DFT results

We ran r2SCAN on a F–La defect pair (F_O–La_Hf) in baddeleyite-type HfO2 (lowest-energy configuration for each charge state) (remark: the supercell may bias an open shell's anisotropy; not checked against measurements) and found that its lowest principal elastic dipole moment at charge +1 and EF = Ev (positive sign: defect expands the lattice) is 9.9 eV, its middle eigenvalue of the elastic dipole tensor, charge state +1, EF at the valence band maximum (positive for lattice expansion) is 19.1 eV and its largest elastic dipole eigenvalue at charge +1, Fermi energy at the valence-band maximum (positive if the lattice expands) is 26.6 eV.
We ran DD-PBE0 on HSE06 geometries on a Sc–vacancy defect pair (Sc_Hf–V_O) in HfZrO4 (space group Pc) (polar orthorhombic phase, Hf and Zr in alternate (001) planes, charge 0, spin 1/2, on the O site with 2 Hf and 1 Zr at a mean 2.11 Å, about C1 symmetry, nucleus: Zr with 6 O at 2.02 to 2.22 Å, with the most spin) (remark: the isotropic part is numerically unsure by about 3 MHz; the isotropic part lacks core polarization) and found that its ⁹¹Zr isotropic hyperfine coupling constant is -70.6 MHz.
When an isolated Mn adatom at the A step of stepped Rh(111) (square microfacet) is calculated with r2SCAN+rVV10 (remark: this method missed its lab check on barriers; the slab's magnetism may be an artefact), the energy barrier for adatom hops across the upper terrace is 0.111 eV, the Ed for hopping along the lower side of the step edge is 0.414 eV, the step-edge crossing barrier for a downward hop, referenced to the adatom at the upper edge is 0.461 eV, the Ehrlich–Schwöbel barrier via hopping (saddle-point energy at the step minus that on the terrace) is 0.509 eV, the step-edge exchange barrier for downward transport, referenced to the adatom at the upper edge is 0.702 eV and the excess energy of the exchange-descent transition state over the terrace-diffusion transition state is 0.751 eV.
When a Zn atom (bonded to 4 O at 1.91 to 2.10 Å) in amorphous oxide of In and Zn in the atomic ratio 1:3 (defect-free quenched configuration #7) is calculated with r2SCAN (remark: such values missed their lab check; a learned potential made the glass), the nuclear quadrupole coupling constant C_Q of ⁶⁷Zn is -22.7 MHz and the quadrupole asymmetry parameter η is 0.57.
When an O atom (bonded to 3 In and 1 Zn; 3.96 Å from the defect) at interstitial H (charge -1; as H on metal; nearest metals Zn at 1.7 Å, In at 1.9 Å, In at 2.2 Å, In at 2.8 Å and In at 3.2 Å) in amorphous multicomponent oxide with In, Ga and Zn cations in a mole ratio of 3:1:2 is calculated with r2SCAN (remark: not checked against measurements; a learned potential made the glass; usually not the lowest form at this charge; without the cell's charged background, about 0.2 eV higher per unit of positive charge; with the core hole its sign may differ), the initial-state O 1s core-level shift (CLS) from the mean O binding energy in the defect-free film is -0.35 eV and the defect-induced initial-state shift in the O 1s binding energy of the same atom is 0.02 eV.
We ran r2SCAN on a substitutional N impurity at the S site in tungstenite (WS2) (space group P6_3/mmc) (spin state with total moment 1 μB for defect charge 0 and 0 μB for defect charge -1) (remark: depends on the cell's size; this method missed its lab check) and found that its acceptor ionization energy (0/−) is 0.11 eV and its transition level ε(0/−) measured down from the CBM is 0.98 eV.
When an O atom (bonded to Mo) of intact adsorbed MoO2Cl2 on pristine wurtzite ZnO(10-10) (surface concentration Γ = 0.75 nm⁻²) is calculated with r2SCAN on r2SCAN+rVV10 geometries (remark: partly dissociated, with a bond stretched by over 18%; at best metastable, as a reacted form is lower), the ground-state Bader charge of O is -0.73 e.
When a Zn atom (bonded to 4 O; 3.79 Å from the defect) at an O vacancy holding two H (charge +2; as one H on metal and a hydroxyl; the missing O was bonded to 1 In and 2 Ga; nearest metals Ga at 1.9 Å, In at 2.1 Å, Ga at 2.5 Å, In at 3.1 Å and Ga at 3.5 Å) in amorphous multicomponent oxide with In, Ga and Zn cations in a mole ratio of 2:3:1 is calculated with LAK on r2SCAN geometries (remark: such values missed their lab check; a learned potential made the glass), the nuclear quadrupole coupling constant C_Q of ⁶⁷Zn is 26.8 MHz.
We ran PBEsol on the band of the O-H stretch of OH bonded to Hf and Si (one mode per cell) at the reacting site after the step O-H* + Hf(OiPr)4 → O-Hf(OiPr)3* + iPrOH on hydroxylated (101) face of α-cristobalite SiO2 with 4.9 OH nm⁻² present as single silanols (cell area 1.6 nm²) (remark: not checked against measurements; another conformer than in r2SCAN+rVV10; the product may have lower forms; rough, from few k-points) and found that its per-cell infrared absorption intensity summed over x and y in the surface plane is 210 km/mol.
We ran rev-vdW-DF2//r2SCAN+rVV10 on the removal of one surface atom as GeCl(g) on Ge(100)-(2×1), with one H on each dimer atom, after replacing 0.8 H per nm² by Cl (1.28 nm² cell) (remark: not checked against measurements; an upper bound) and found that its energy of removal at the most favourable site found, using surface ligands where any are needed is 4.39 eV.
We ran LAK on r2SCAN geometries on an O atom (bonded to 3 Ga; 3.68 Å from the defect) at interstitial H (charge +1; as a hydroxyl; nearest metals Ga at 2.4 Å, Zn at 2.7 Å, Ga at 2.8 Å, Zn at 2.8 Å and Ga at 3.4 Å) in amorphous Ga-Zn oxide (Ga:Zn = 1:1) (remark: such values missed their lab check; a learned potential made the glass) and found that its ¹⁷O NMR quadrupolar coupling parameter C_Q is 5.00 MHz.
When the etch step Cl(g) → Cl (on the site's own Si), with the surface's Si-Si and Si-Si (the named bond) parted, and Si-Cl formed (the first reaction of Cl• near the Si-Si back bond of (*Si)2SiCl2; once the site has reacted with 1 Cl2) on Si(111) terminated with one Cl per outermost Si atom (1.15 nm² surface cell) is calculated with HSE06-D3(BJ)//r2SCAN+rVV10 (remark: not checked against measurements; an adsorbed atom starts beneath the surface; includes the strain of a crowded layer; without the halogen atom's spin-orbit coupling), the pre-reaction adsorption energy, negative for a bound state is -0.31 eV.